{"formula": "O vacancy with 2 neighboring O replaced by 2 N, near the a-HfO₂/a-In₂O₃ interface", "case": "2.0 Å deep in a-HfO₂, measured from interface 1", "xc": "HSE06", "remark": "one site in one model; includes a wider rearrangement of the stack; this method missed its lab check", "transition level above valence band of amorphous In2O3 (+3/+2) [eV]": 1.88}